r2SCAN meta-GGA predicts that Mg substituting for Ag (site 2 of 3) in Pt3Ag5 (space group P4/mmm) (1 in 20) has an a of 2.820 angstrom, a c lattice constant of 16.50 angstrom, a ⟨d⟩ from the doped site to its 12 NNs of 2.860 angstrom and a ΔV_atom/V_atom of -0.085 %. r2SCAN meta-GGA gives the (10-10) facet of ZnCd5Se6 (space group P31m) (19.1 Å film) a surface energy γ of 0.33 J/m^2. r2SCAN+SOC gives the (100) facet of Ru2LaGeSi (space group I4mm) (6.3 Å film) a calculated band gap E_g of 0.00 eV. evGW0@r2SCAN predicts that GeSiO4 (space group Cmmm) has a calculated lowest direct bandgap of 6.427 eV.